Calculated properties

Crystal, Space group, System, Method, Result
MnGeSe4, C2/m, on the lattice of MnGeS4, PBEsol+DMFT, largest long-lived d-shell local moment in the paramagnetic state 3.223 μB; largest instantaneous d-shell moment m_inst 3.467 μB
YFeB, "P4/nmm, no. 129", -, PBEsol+DMFT, largest long-lived d-shell local moment in the paramagnetic state 0.442 μB; largest instantaneous d-shell moment m_inst 1.760 μB; quasiparticle mass enhancement 1/Z 1.336
palladous chloride (PdCl₂), "Pa3̄, no. 205", -, PBEsol+DMFT, largest long-lived d-shell local moment in the paramagnetic state 0.326 μB; largest instantaneous d-shell moment m_inst 1.093 μB; quasiparticle mass enhancement 1/Z 1.505
BaCu3O4, Cmmm, +2.25% uniaxial strain along [001], PBEsol+DMFT, largest long-lived d-shell local moment in the paramagnetic state 0.463 μB; largest instantaneous d-shell moment m_inst 0.911 μB; quasiparticle mass enhancement 1/Z 3.189
Co₄Ni, "Immm, no. 71", (100) plane strained biaxially by +1%, PBEsol+DMFT, largest long-lived d-shell local moment in the paramagnetic state 0.838 μB; largest instantaneous d-shell moment m_inst 1.629 μB; quasiparticle mass enhancement 1/Z 2.248
Co₄NiCu₃, "R3̄m, no. 166", -, PBEsol+DMFT, largest long-lived d-shell local moment in the paramagnetic state 0.970 μB; largest instantaneous d-shell moment m_inst 1.646 μB; quasiparticle mass enhancement 1/Z 2.540
TaMoWReSe₈, "Pmm2, no. 25", -, PBEsol+DMFT, largest long-lived d-shell local moment in the paramagnetic state 0.110 μB; largest instantaneous d-shell moment m_inst 1.764 μB; quasiparticle mass enhancement 1/Z 1.020
C40 chromium disilicide, -, "ε_[112̄0] = +1%, uniaxial", PBEsol+DMFT, largest long-lived d-shell local moment in the paramagnetic state 0.082 μB; largest instantaneous d-shell moment m_inst 1.804 μB